r2SCAN run on orthorhombic VCaO3 in Pnma, substitutional Au impurity at the vanadium site, substitution level 1/8 finished: lattice constant a = 5.409 Å, unit-cell edge length b = 7.660 Å, c lattice constant = 5.362 Å, average distance from the dopant site to its 6 nearest neighbors = 2.250 Å, ΔV_atom/V_atom = 5.107 %
r2SCAN run on wolframite-type magnesium wolframate in P2/c, substitutional vanadium impurity at the Mg site, substitution level 1/4 finished: lattice constant a = 4.673 Å, unit-cell edge length b = 5.687 Å, c lattice constant = 4.954 Å, average distance from the dopant site to its 6 nearest neighbors = 2.070 Å, ΔV_atom/V_atom = 0.254 %
HSE06 run on wurtzite-derived Mg2PN3, substitutional Au impurity at the P site, dopant: Au, 16.7% finished: lattice constant a = 9.837 Å, unit-cell edge length b = 5.616 Å, c lattice constant = 4.862 Å, average distance from the dopant site to its 4 nearest neighbors = 2.008 Å, ΔV_atom/V_atom = 4.574 %
r2SCAN run on AgCoBa2N in P4/mmm, substitutional Fe impurity at the Co site, substitution level 1/6 (remark: doubtful) finished: lattice constant a = 5.822 Å, c lattice constant = 3.593 Å, average distance from the dopant site to its 2 nearest neighbors = 1.830 Å, ΔV_atom/V_atom = 2.754 %
r2SCAN run on A15 V3Ir in Pm-3n, Au substituting for Ir, 1 in 8 finished: lattice constant a = 4.767 Å, average distance from the dopant site to its 12 nearest neighbors = 2.706 Å, ΔV_atom/V_atom = 0.668 %
r2SCAN run on Sn2ZnCd3O8 in Imm2, substitutional Al impurity at the Sn site, substitution level 1/4 finished: lattice constant a = 6.276 Å, unit-cell edge length b = 6.307 Å, c lattice constant = 9.199 Å, average distance from the dopant site to its 6 nearest neighbors = 1.979 Å, ΔV_atom/V_atom = -3.098 %
r2SCAN run on zinc telluride (ZnTe), substitutional Sn impurity at the Te site, substitution level 1/16 finished: lattice constant a = 6.110 Å, average distance from the dopant site to its 4 nearest neighbors = 2.595 Å, ΔV_atom/V_atom = -0.137 %
r2SCAN run on AuMoV2 in P4/mmm finished: lattice constant a = 3.142 Å, c lattice constant = 6.012 Å, D_calc = 11.04 g/cm3, mean nearest-neighbour distance = 2.646 Å, smallest interatomic separation = 2.606 Å
PBEsol run on BaTiO3 in C2221, Pt substituting for Ti (site 1 of 2), 1 in 6 finished: lattice constant a = 5.701 Å, unit-cell edge length b = 9.871 Å, c lattice constant = 13.87 Å, average distance from the dopant site to its 6 nearest neighbors = 2.004 Å, ΔV_atom/V_atom = -0.065 %
r2SCAN run on Al2Ga3P2Sb3 in R3m finished: lattice constant a = 4.156 Å, c lattice constant = 51.02 Å, D_calc = 4.507 g/cm3, mean nearest-neighbour distance = 2.483 Å, smallest interatomic separation = 2.358 Å
r2SCAN run on FeLa2NaO6 in R-3, substitutional Sr impurity at the La site, substitution level 1/6 finished: lattice constant a = 5.680 Å, c lattice constant = 13.21 Å, average distance from the dopant site to its 9 nearest neighbors = 2.729 Å, ΔV_atom/V_atom = 0.417 %
PBEsol run on ordered Mg0.25Cd0.75O in Pmmm finished: lattice constant a = 3.236 Å, unit-cell edge length b = 4.616 Å, c lattice constant = 6.561 Å, D_calc = 7.209 g/cm3, mean nearest-neighbour distance = 2.252 Å, mean Cd–neighbor distance (6 nearest neighbors) = 2.334 Å
r2SCAN run on Ge5Si7 in P-4m2, substitutional Sn impurity at the Si site (site 1 of 4), substitution level 1/28 finished: lattice constant a = 3.929 Å, c lattice constant = 16.62 Å, average distance from the dopant site to its 4 nearest neighbors = 2.565 Å, ΔV_atom/V_atom = 1.244 %
r2SCAN run on ordered Cd0.5Hg0.5S in R3m, substitutional Al impurity at the Hg site, substitution level 1/7 finished: lattice constant a = 4.178 Å, c lattice constant = 20.30 Å, average distance from the dopant site to its 4 nearest neighbors = 2.281 Å, ΔV_atom/V_atom = -0.958 %
HSE06 run on HfPb11O16 in C222 finished: lattice constant a = 12.63 Å, unit-cell edge length b = 12.65 Å, c lattice constant = 6.560 Å
r2SCAN run on Ni2As in Fm-3m, substitutional Ga impurity at the As site, dopant: Ga, 25% finished: lattice constant a = 5.416 Å, average distance from the dopant site to its 8 nearest neighbors = 2.368 Å, ΔV_atom/V_atom = -0.242 %